r2SCAN+rVV10 predicts that CrI2 (space group P-31m) has a K_0 of 38 GPa, a shear modulus G of 10 GPa and an E of 28 GPa. r2SCAN+rVV10 predicts that RhPSe (space group P2_13) has a K_0 of 165 GPa, a shear modulus G of 106 GPa and an E of 262 GPa. DFT-r2SCAN predicts that Cs2NaInF6 (space group Fm-3m) has a K_0 of 41 GPa, a shear modulus G of 22 GPa and an E of 56 GPa. DFT-r2SCAN gives NaCu2P (space group Cmcm) a K_0 of 59 GPa, a shear modulus G of 30 GPa and an E of 78 GPa. r2SCAN+U predicts that Sr2FeInO5 (space group Ima2) has a K_0 of 115 GPa, a shear modulus G of 51 GPa and an E of 133 GPa. DFT-r2SCAN gives SiB2O5 (space group P-6) a K_0 of 14 GPa, a shear modulus G of 7 GPa and an E of 18 GPa. DFT-r2SCAN predicts that BeSiN2 (space group Pmc2_1) has a K_0 of 242 GPa, a shear modulus G of 189 GPa and an E of 450 GPa. DFT-r2SCAN gives AgCa2YSe4 (space group Cmmm) a K_0 of 55 GPa, a shear modulus G of 27 GPa and an E of 71 GPa. DFT-r2SCAN predicts that IrAl3 (space group P6_3/mmc) has a K_0 of 165 GPa, a shear modulus G of 63 GPa and an E of 168 GPa. DFT-r2SCAN gives AcPt2 (space group I41/amd) a K_0 of 113 GPa, a shear modulus G of 24 GPa and an E of 67 GPa. DFT-r2SCAN predicts that TaRhSn (space group F-43m) has a K_0 of 181 GPa, a shear modulus G of 76 GPa and an E of 201 GPa. DFT-r2SCAN predicts that Co4Be3As (space group Im-3m) has a K_0 of 226 GPa, a shear modulus G of 143 GPa and an E of 354 GPa.